Simulation summary

[PBEsol + a Boltzmann size-effect model] LuCd2 (P6/mmm), (11-20) top surface, current in that plane and perpendicular to [0001], single crystal with fully diffuse surfaces (remark: not checked against measurements; its bulk resistivity comes from a calculation that missed its lab check; the phonons aren't converged; the lattice has imaginary phonons at 295 K in one or more functionals): film resistivity ρ at t = 5 nm, T = 295 K = 34.0 μΩ-cm, film resistivity ρ at t = 10 nm, T = 295 K = 25.8 μΩ-cm, film resistivity ρ at t = 20 nm, T = 295 K = 21.6 μΩ-cm
[RPBE + transition-state theory with a kT/h prefactor] Ga dangling bond with two As and one O back-bond near the Al₂O₃/Ga-terminated GaAs(001) interface, 0.8 Å into the GaAs from interface 1, the upper cation-terminated (001) face of GaAs against Al2O3, total charge 0, reaction: Ga-H + HF → Ga-F + H2 (remark: one path at one site in one model; the products have a lower arrangement; not checked against measurements): zero-point-corrected log10 of the reverse reaction rate in s⁻¹ at 125 °C = -3.8, zero-point-corrected log10 of the reverse reaction rate in s⁻¹ at 400 °C = 3.2
[HSE06 on r2SCAN+rVV10 geometries] Ga-doped polar orthorhombic Hf₀.₅Zr₀.₅O₂ (Pca2₁) with Ga on 6.25% of cation sites and charge-compensating vacancies on 1.56% of O sites, (001) film, -1% epitaxial strain, one Hf₁₅Zr₁₅Ga₂O₆₃ SQS supercell (remark: not checked against measurements): calculated band gap (counting any defect levels) = 5.21 eV
[ωB97M-V//ωB97X-D3(BJ)] gaseous MnCl3, name: manganese trichloride (remark: spin-contaminated): Cl(3p) character of the hole left by vertical ionisation = 79 %, Mn(3d) character of the hole left by vertical ionisation = 20 %, RMS radius of the orbital vacated by vertical ionization = 1.9 Å
[DD-RSH-CAM] GeSi₃ (P-4m2, no. 115), K_Ge defect, ordered alloy (remark: a charge may not be stable; unreliable, as a larger cell changes the relaxation energy greatly; this method missed its lab check on levels): lattice reorganization energy λ (h⁺ capture, initial q = 0) = 0.30 eV
[G0W0@r2SCAN + r2SCAN+rVV10 relaxation energies] As2Se3 (C2/m), Cu on As's site, on the 4i site with 6 Se neighbours at a mean 2.68 Å (remark: less sure for a partly filled d or f shell; not converged with the cell's size; not checked against measurements): acceptor ionization energy (0/-) = 0.22 eV, (-/2-) level relative to the valence band maximum = 0.52 eV
[transition-state theory on rev-vdW-DF2//r2SCAN+rVV10] methylated amorphous SiO2 (a model of SiOCH), with 2.8 Si-CH3 and 1.4 OH per nm², reaction O-H* + MoOF4 → O-MoOF3* + HF, 1.45 nm² cell, gas at 10 Pa (remark: not checked against measurements; one patch of a glass that a learned potential made; the slab may have a lower form): Arrhenius activation energy for desorption of the gaseous product at 250 °C = 0.38 eV, common logarithm of k_des in s⁻¹ for the volatile product at 250 °C = 12.5
[HSE06 on r2SCAN geometries] In-Ga-Zn oxide (amorphous, 1:3:6 metal atomic ratio), O atom (bonded to 1 In and 3 Zn; 3.92 Å from the defect) at interstitial H (charge +1; as a hydroxyl; nearest metals Ga at 2.4 Å, Zn at 2.4 Å, Zn at 2.6 Å, Ga at 3.2 Å and Zn at 3.4 Å) (remark: such values missed their lab check; a learned potential made the glass): ¹⁷O NMR quadrupolar coupling parameter C_Q = 3.52 MHz